DFT results

Calculations on the aqueous cleavage of the Si-O bond of Si(OSiH3)2(SiH3)-OSiH3 (a cluster model of silicon's native oxide) by HF (3 additional explicit water molecules, 1 M etchant, associative mechanism) with PBE0-D3(BJ)/SMD//B3LYP-D4 (remark: this method missed its lab check; the change with temperature is unreliable) yield a log10 k (Eyring, per bond, k in s⁻¹, 80 °C, 1 M etchant) of 1.9.

Calculations on CaZn2 [P63/mmc] (r2SCAN structure) with r²SCAN yield a product of bulk resistivity and electron mean free path for current along a, with constant mean free path of 15.3 ×10⁻¹⁶ Ω m², a ρλ along the c axis at constant λ of 14.1 ×10⁻¹⁶ Ω m² and a ρ×λ figure of merit (constant mean free path, from the isotropic average of the conductivity tensor) of 14.9 ×10⁻¹⁶ Ω m².

Calculations on NbH3Cp adsorbed on Si-terminated NbSi2(10-12) with rev-vdW-DF2 (remark: the surface itself rearranges) yield a longest niobium-hydrogen bond length in the adsorbate of 2.02 angstrom.

With HSE06, we obtain for interstitial Ag (Agᵢ) in rutile tin dioxide a nearest-neighbour Ag–O distance, charge state +3 of 1.90 angstrom, a nearest-neighbour Ag–O distance, charge state +2 of 2.00 angstrom and a nearest-neighbour Ag–O distance, charge state +1 of 2.18 angstrom.

Calculations on substitutional Na on the Sn site (Na_Sn) in tetragonal tin monoxide with DD-RSH-CAM yield a nearest-neighbour Na–O distance, charge state -1 of 2.29 angstrom and a Na off-site displacement, q = -1 of 0.14 angstrom.

With ωB97X-D3(BJ), we obtain for the gas-phase ligand exchange Al(N(CH3)2)3 + Al(CH3)3 → Al(N(CH3)2)2(CH3) + Al(N(CH3)2)(CH3)2 an Al–N bond distance (reacting bond, first reactant) of 1.78 angstrom, a Mayer bond order of the first reactant's reacting aluminum–nitrogen bond of 1.11, a q_Hirshfeld(Al) in the first reactant of 0.58 e, a length of the reacting Al–C bond in the second reactant of 1.96 angstrom, a Mayer bond order of the second reactant's reacting aluminum–carbon bond of 1.05 and a charge on the aluminum centre in the second reactant by Hirshfeld partitioning of 0.59 e.

With rev-vdW-DF2//r2SCAN+rVV10, we obtain for TiI₄ adsorbed on Si(100)-(2×1) with one OH and one H per dimer, all OH on the same side of the row (non-dissociative adsorption, θ = 0.85 nm⁻²) (remark: not checked against measurements) an electronic adsorption energy ΔE_ads, exothermic negative of -0.68 eV.

With optB88-vdW//rev-vdW-DF2, we obtain for the loss of the N(CH₃)₂ ligand from Al(N(CH₃)₂)I2* to form AlI₂* and N(CH₃)₂* on the Al-terminated (110) surface of Al₃Ti (remark: this method puts whole depositions too far uphill) a ΔE_rxn (species adsorbed separately) of 0.22 eV.

With unimolecular rate theory on ωB97M(2)//PBE0-D3(BJ), we obtain for gaseous Zn(iPr-amd)(C2H5) (10 Pa in 100 Pa of N2, iPr-amd: N,N'-diisopropylacetamidinate) (remark: the same calculation in ωB97M-V missed its lab check on main-group rates; faster routes may be missing) a log10 k_uni (k_uni in s⁻¹, summed over all one-step decomposition channels) at 100 °C of -14.7, a log10 k_uni (k_uni in s⁻¹, summed over all one-step decomposition channels) at 200 °C of -8.9, a log10 k_uni (k_uni in s⁻¹, summed over all one-step decomposition channels) at 300 °C of -5.1, a log10 k_uni (k_uni in s⁻¹, summed over all one-step decomposition channels) at 400 °C of -2.1 and a temperature at which the total single-step unimolecular decomposition rate constant reaches 0.01 s⁻¹ of 405 °C.

With r²SCAN, we obtain for an In atom (bonded to 5 O; to 6 O without the defect; 2.95 Å from the defect) at interstitial H (charge -1; as a hydroxyl; nearest metals In at 2.3 Å, In at 2.4 Å, In at 2.4 Å, In at 2.8 Å and In at 2.9 Å) in a-In–Ga–Zn–O with cation ratio In:Ga:Zn = 3:1:2 (remark: such values missed their lab check, which had only other elements; a learned potential made the glass; it may ionize in a larger cell; metals trap two of the electrons, and in HSE06 such forms are almost never as stable as charge +1) a nuclear quadrupole interaction constant C_Q(¹¹⁵In) of 266 MHz and an electric field gradient asymmetry parameter of 0.14.

With r²SCAN, we obtain for the exchange of a solute V atom with a neighboring Ag vacancy in Ag (silver) [Fm3̄m, #225] (d = 2.9 Å, Δ(x, y, z) = (0, 0.5, 0.5) in fractional coordinates) (remark: not checked against measurements; sensitive to the k-points; not relaxed in its magnetic state) an energy barrier Eb of 0.59 eV.

With HSE06, we obtain for oxygen interstitial close to the amorphous HfO₂/amorphous In₃GaZn₂O₈ interface (inside the amorphous HfO₂ film, 2.8 Å off interface 1, +2 state bonded to 3 hafnium and 1 oxygen, -2 state bonded to 3 hafnium) (remark: one site in one model; the defect moves or rebonds away from this site) a net magnetic moment (spin only) in charge state 0 of 0.00 μB, a nearest-neighbour distance of the O atom (O–Hf), q = 0 of 2.135 angstrom and an IAO charge on the oxygen atom (q = 0) of -0.83 e.

Calculations on interstitial Be (Beᵢ) in monoclinic hafnia (lowest-energy structure on the migration pathway) with PBEsol (remark: a rival form or path lies close; not checked against measurements) yield a relaxation volume ΔV_rel of the +2 charge state, Fermi energy at the valence band edge of -0.4 Å³ and a V_rel (q = +2, EF = CBM) of 2.6 Å³.

With r²SCAN, we obtain for interstitial O next to interstitial O (Oᵢ–Oᵢ) in beta-gallium(III) oxide (+2 charge state, on the oxygen site with 3 gallium neighbors between 1.84 and 1.94 Å) (remark: such values missed their lab check, which had only other elements) an initial-state ΔEB(Ga 2p), defective minus perfect crystal, for a single atom 2.5 Å from the defect centre (lower signed value of 2 site types there) of 1.12 eV, an initial-state Ga 2p core-level shift (CLS, binding-energy scale) from pristine bulk for one atom in the shell 2.5 Å from the defect center, higher in value of the shell's 2 site classes of 1.20 eV, a Ga 2p binding energy shift relative to defect-free bulk in the initial-state approximation (single atom 2.6 Å from the defect centre) of 1.44 eV, a Ga 2p binding energy shift relative to defect-free bulk in the initial-state approximation (single atom 2.8 Å from the defect centre) of 0.72 eV and a Ga 2p binding energy shift relative to defect-free bulk in the initial-state approximation (single atom 3.4 Å from the defect centre) of 0.89 eV.

Calculations on an Os vacancy (V_Os) in Os₂Al₃ [I4/mmm, #139] with r2SCAN + dilute-defect thermodynamics (remark: this method missed its lab check on diffusion in compounds; uses lower magnetic states in which it wasn't relaxed) yield an effective formation energy at 300 °C in the stoichiometric crystal of 1.86 eV, an effective formation energy at 300 °C with 0.2 at.% excess Al of 1.06 eV and an effective formation energy at 300 °C with 0.2 at.% excess Os of 2.66 eV.

With r2SCAN ΔSCF on r2SCAN+rVV10 geometries, we obtain for a surface Ru atom (bonded to 6 Al and 4 Ru, and to 2 Br of the adsorbate; 0.3 Å above the adsorbate-free surface's top heavy atom) beside reacted SiBr4 (split into BrSi (on Ru), 2 × Br (on Al and Ru) and Br (on Ru)) on pristine RuAl (110) facet (adsorption density 1.00 nm⁻²) (remark: its lab check passed, but had no case like this; other products may be lower) an EB(Ru 3d5/2) − EB(substrate Ru 3d5/2) of 0.26 eV, a Ru 3d5/2 XPS shift due to initial-state effects, measured from the substrate's own peak of 0.43 eV and a core-hole screening contribution to the Ru 3d5/2 BE shift relative to the substrate signal of -0.17 eV.

Calculations on coherently strained Ru on Ag(110) with RPBE (remark: the same calculation in r2SCAN+rVV10 missed its lab check on wetting) yield an energy per atom to add ML 1, referenced to strain-free bulk metal (negative if wetting) of 2.54 eV, a Δγ = (EML/sub − E_sub − N E_bulk)/A of 3.24 J m-2, a binding energy per atom of the first monolayer relative to free atoms (positive = bound) of 3.44 eV and a first-monolayer subsurface energy relative to the surface overlayer, per atom (negative if burial is favoured) of -0.56 eV.

With PBE0-D3(BJ)//ωB97X-D3(BJ), we obtain for the MoH₂F₃ + F⁻ channel of DEA to gaseous MoH₂F₄ (remark: not checked against measurements) a 0 K thermochemical threshold energy of 0.34 eV.

Calculations on an H atom (of a hydroxyl; nearest O at 1.017 and 1.50 Å; its O has Zn at 1.96 Å (which has 4 O), Zn at 2.03 Å (5 O), Zn at 2.07 Å (5 O)) at interstitial H (charge +1; as a hydroxyl; nearest metals Zn at 2.2 Å, Zn at 2.4 Å, Zn at 2.5 Å, In at 2.6 Å and In at 2.7 Å) in amorphous indium zinc oxide with an atomic In:Zn ratio of 1:1 with r²SCAN (remark: such values missed their lab check, which had only other elements; a learned potential made the glass; includes a lasting rearrangement of the glass) yield a ²H quadrupolar coupling constant (C_Q) of 0.150 MHz and an electric field gradient asymmetry parameter of 0.05.

With r2SCAN+rVV10//rev-vdW-DF2, we obtain for H adatom on Ru(101̄1) (remark: the same calculation in rev-vdW-DF2 missed its lab check) a formation energy referenced to gas-phase H₂ of -0.80 eV.

Calculations on oxygen-deficient ferroelectric o-phase ZrO₂ (Pca2_1), uncompensated, O-site vacancy fraction 1.56% (epitaxial (001) film, +2% in-plane biaxial strain, Zr₃₂O₆₃ supercell, single domain, 1 = long axis, 3 = direction of P with fluorite as reference) with r²SCAN (remark: not checked against measurements) yield a piezoelectric constant e33 of -2.30 C/m2, a piezoelectric constant e31 of -3.22 C/m2, a piezoelectric constant e32 of -2.22 C/m2, a piezoelectric constant e15 of -0.58 C/m2 and a piezoelectric constant e24 of 0.56 C/m2.

With r2SCAN-D4//PBE0-D3(BJ), we obtain for the gas-phase reaction B(NCO)3 → B(NCO)2 + NCO (remark: not checked against measurements) a bond dissociation enthalpy (BDE) at 298 K of 522.3 kJ/mol.

With RPBE//rev-vdW-DF2, we obtain for CH₃C(N)(O)N* → CH₃C(O)N* + N* on Cu(111) an activation energy (Ea) relative to the adsorbed reactant state of 0.04 eV.

Calculations on the reaction iPr-amd* → CH3CH(CH3)NCCH3* + CH3CH(CH3)N* on Al-terminated θ-CuAl2(001) (iPr-amd: N,N'-diisopropylacetamidinate) with r2SCAN+rVV10//rev-vdW-DF2 (remark: the same calculation in rev-vdW-DF2 missed its lab check) yield an activation energy (Ea) relative to the adsorbed reactant state of 0.38 eV.